First-principles data

alpha-gallium(III) nitride, scandium at the gallium position complexed with cadmium at the gallium position (ScGa–CdGa), charge -1, atom: N with 2 Ga at 1.88 to 1.89 Å, 1 Sc at 2.01 Å and 1 Cd at 2.18 Å, 2.0 Å from the defect by HSE06 ΔSCF on r2SCAN geometries (remark: such values missed their lab check) → core-level N 1s binding-energy shift (relative to the perfect crystal) -1.33 eV
ZrO₂(001) (monoclinic, hydroxylated, bridging OH at 7.5 nm⁻²), N atom (in C9H17N2Zr; bonded to 2 C and Zr) of the adsorbed product of the step O-H* + ZrCp(NMe2)3 → O-Zr(C5H5)(NMe2)2* + HNMe2, surface coverage 0.93 nm⁻² by r2SCAN ΔSCF on r2SCAN+rVV10 geometries (remark: not checked against measurements; the product may have lower forms) → core-level N 1s binding-energy shift (relative to N bonded to 2 C and Zr in gaseous ZrCp(NMe2)3, a mean over 3 such atoms) -0.55 eV, initial-state part of the N 1s shift (relative to N bonded to 2 C and Zr in gaseous ZrCp(NMe2)3, a mean over 3 such atoms) 0.57 eV, final-state (screening) part of the N 1s shift (relative to N bonded to 2 C and Zr in gaseous ZrCp(NMe2)3, a mean over 3 such atoms) -1.12 eV
silanol-terminated SiO₂ (α-cristobalite, (101) face) with 4.9 single ≡Si–OH sites per nm², N atom (in C6H18N3Ta; bonded to 2 C and Ta; one of 3 alike) of the adsorbed product of the step O-Ta(NMe2)4* + H → O-Ta(NMe2)3* + HNMe2 (earlier: Ta(NMe2)5 binds at O-H and loses NMe2 as HNMe2), surface coverage 0.61 nm⁻² by HSE06 ΔSCF on r2SCAN+rVV10 geometries (remark: not checked against measurements; the product may have lower forms) → core-level N 1s binding-energy shift (relative to N bonded to 2 C and Ta in gaseous Ta(NMe2)5, a mean over 5 such atoms) 0.85 eV
GaN capped with Si₃N₄ on its polar surfaces, N atom (bonded to 1 N at 1.61 Å and 2 Si at 1.69 to 1.78 Å; 0.0 Å from the defect's centre; 3.6 Å into the amorphous Si3N4 from the interface at the Ga face (0001) of GaN) at an N dangling bond (backed by two Si) (charge +1; 3.6 Å into the amorphous Si3N4 from the interface at the Ga face (0001) of GaN) in a stack by r2SCAN ΔSCF on HSE06 geometries (remark: atoms' shifts narrowly missed their lab check; one small model of the interface; includes this model's interface dipole) → core-level N 1s binding-energy shift (relative to the mean line inside the GaN without the defect) 1.47 eV
hydroxylated wurtzite ZnO(101̄0) with 3.0 terminal OH, 3.0 bridging OH and 3.0 H₂O per nm², N atom (in C4H12NSi; bonded to 2 C and Si) of the adsorbed product of the step O-H* + SiH2(NEt2)2 → O-SiH2(NEt2)* + HNEt2, surface coverage 0.75 nm⁻² by PBEsol ΔSCF on r2SCAN+rVV10 geometries (remark: not checked against measurements; the product may have lower forms) → core-level N 1s binding-energy shift (relative to N bonded to 2 C and Si in gaseous SiH2(NEt2)2) -0.88 eV
amorphous HfO₂ sandwiched between TaN(001) electrodes with 4.8 additional O atoms/nm², N atom (bonded to 1 Al at 1.93 Å and 4 Ta at 2.16 to 2.37 Å; bonded to the added Al; 0.3 Å into the electrode from the electrode's outer plane) at Al on Ta's site (in the electrode's outer plane) in a stack by r2SCAN ΔSCF (remark: atoms' shifts narrowly missed their lab check; one small model of the interface; the stack has a lower, rebuilt form) → core-level N 1s binding-energy shift (relative to the same atom without the defect) -0.44 eV
Al₀.₂₅Ga₀.₇₅N capped with Si₃N₄ on its polar surfaces, N atom (bonded to 3 Si at 1.65 to 2.01 Å; 1.6 Å from the defect's centre; 3.7 Å into the amorphous Si3N4 from the interface at the N face (000-1) of Al0.25Ga0.75N) at an N vacancy (charge +1; 2.3 Å into the amorphous Si3N4 from the interface at the N face (000-1) of Al0.25Ga0.75N) in a stack by HSE06 ΔSCF (remark: atoms' shifts narrowly missed their lab check; one small model of the interface; includes a wider rearrangement of the stack; a bond of the stack has broken; a lower structure may be missing; includes this model's interface dipole) → core-level N 1s binding-energy shift (relative to the mean line inside the Al0.25Ga0.75N without the defect) -0.06 eV
ZrSiO4 (I41/amd), N on O's site next to P on Si's site, charge 0, atom: N with 1 P at 1.56 Å and 2 Zr at 2.12 to 2.23 Å, part of the defect by r2SCAN ΔSCF (remark: such values missed their lab check) → core-level N 1s binding-energy shift (relative to N on O's site at charge -1) 1.18 eV, initial-state part of the N 1s shift (relative to N on O's site at charge -1) 1.00 eV, final-state (screening) part of the N 1s shift (relative to N on O's site at charge -1) 0.18 eV